Simulation summary

1. Hf₂WPd (space group P4/mmm, tetragonal), +1.5% uniaxial strain parallel to [110]: TPSS DOS within ~0.2 eV of E_F 0.691 states/eV per atom, ⟨v_F⟩ 4.327 10⁵ m/s
2. SrRuIrGa₂ (space group I-4m2, tetragonal): DFT-HSE06 computed VBM–CBM gap 0.00 eV
3. Al3P2Sb (space group P3m1), -2.4% uniaxial strain along [11-20]: DFT-r2SCAN cell volume per atom 22.9 Å3/atom
4. Ti₄W₃Al (space group Pmmm, orthorhombic): DFT-HSE06 cell volume per atom 15.9 Å3/atom
5. MgAg2SnTe4 (space group I-4), -1.2% uniaxial strain along [100]: DFT-PBEsol E_strained − E_unstrained 0.320 meV atom⁻¹, uniaxial stress σ (positive in tension) -0.253 GPa
6. BaIr2Sb2 (space group I4/mmm): DFT-r2SCAN cell volume per atom 25.0 Å3/atom
7. MoW₃S₈ (space group P-6m2, hexagonal): PBEsol+DMFT largest screened d-shell local moment in the paramagnetic phase 0.000 Bohr magnetons, largest unscreened (instantaneous) d-shell local moment 1.718 Bohr magnetons
8. Li2CaLa3Co3Cu3 (space group C2): PET-OMat-S (machine-learned potential) heat of formation 0.02 eV per atom
9. GeSi₄C₅ (space group I-4, tetragonal): DFT-r2SCAN softest optical mode frequency at q = 0 (negative if unstable) 287.2 cm⁻¹, isotropic average of the lattice thermal conductivity tensor at room temperature 164.1 W/m·K, lattice thermal conductivity κ_⊥ (normal to c) at room temperature 168.4 W/m·K, average κ_L at room temperature (isotopically pure) 198.6 W/m·K
10. MoWSe₆ (space group C2/m, monoclinic): PET-OMAD-S (machine-learned potential) cell volume per atom 21.6 Å3/atom
11. Ge₈Si₇C (space group R3m, rhombohedral): DFT-PBEsol (remark: without LO-TO splitting) maximum zone-center phonon frequency (no LO-TO splitting) 623 cm⁻¹
12. LiNi2P2 (space group I4/mmm), +1.5% biaxial strain in the (001) plane: SG4 (remark: without LO-TO splitting) maximum zone-center phonon frequency (no LO-TO splitting) 503 cm⁻¹
13. FrRb3Se2 (space group P-4m2): DFT-r2SCAN cell volume per atom 46.1 Å3/atom
14. LaIrPoO₆ (space group P312, trigonal): optB88-vdW cell volume per atom 15.0 Å3/atom
15. VFe₂Ni (space group R-3m, rhombohedral), constrained to the MnFe₂Ni lattice: DFT-PBEsol net magnetization 0.71 Bohr magnetons per atom
16. Rh₅Sb₃ (space group Cmmm, orthorhombic): PET-OMat-S (machine-learned potential) cell volume per atom 16.7 Å3/atom
17. InAgSn₈ (space group C222, orthorhombic): HISS computed VBM–CBM gap 0.00 eV
18. Hf₃TiRh₂ (space group P4mm, tetragonal): DFT-PBEsol DOS within ~0.4 eV of E_F 0.781 states/eV per atom, frequency of the highest optical mode at Γ in the computed cell 265.2 cm⁻¹
19. Mg₃CdS₄ (space group R-3m, rhombohedral): optPBE-vdW cell volume per atom 18.7 Å3/atom
20. Mg₃AsBr₃ (space group Pm, monoclinic): DFT-r2SCAN static ε_r 6.1
21. WGeSi (space group C2/c, monoclinic): DFT-HSE06 (remark: doubtful: it includes the strain energy of another functional's geometry) heat of formation 0.03 eV per atom
22. Pb2InTaO6 (space group P4/mmm): r2SCANh computed VBM–CBM gap 2.69 eV
23. Hf₂RuN₃ (space group Immm, orthorhombic): HISS softest optical mode frequency at q = 0 (negative if unstable) 95.55 cm⁻¹
24. CSi2Ge3 (space group Imm2): PET-OMAD-S (machine-learned potential) softest optical mode frequency at q = 0 (negative if unstable) 98.23 cm⁻¹